crystal & symmetry & system & theory & result & expt. \\
\hline
Li$_{2}$Na$_{3}$Ge$_{3}$ & P6$_{3}$/mcm & - & r2SCAN meta-GGA & total magnetic moment per atom 0.00 μB per atom & - \\
Sr4V2O4(Se2O5)(SeO3)4 & Fdd2 & - & r2SCAN meta-GGA & formation energy per atom -1.92 eV per atom & - \\
YbF2 & Fm-3m & - & r2SCAN meta-GGA & formation energy per atom -4.03 eV per atom & formation enthalpy = -1184 kJ/mol (298 K) \\
InZnSbTe & Cc & start: r²SCAN, carriers: electrons & G₀W₀@r2SCAN, with spin-orbit coupling where it matters, averaged at 300 K, over all directions & mean G₀W₀ electron effective mass 0.07 m₀ & - \\